First-principles data

amorphous Si3N4 with 4.3 NH2 and 4.3 NH per nm², reaction N-H* + MoO2Cl2 → N-MoO2Cl* + HCl at a full inhibitor layer of 1,2-ethanedithiol (bound by ethanedithiol + NH2* → C2H5S2* + NH3; 3.4 per nm²), 1.16 nm² cell / r²SCAN+rVV10 (remark: one patch of a glass that a learned potential made; the reference layer relaxed to a lower form; the slab has a lower form) / Bader charge of the reacting N atom at the transition state: -1.96 e / Bader charge of the reacting H atom at the transition state: 0.42 e / Bader charge of the reacting Mo atom at the transition state: 2.50 e / Bader charge of the reacting Cl atom at the transition state: -0.55 e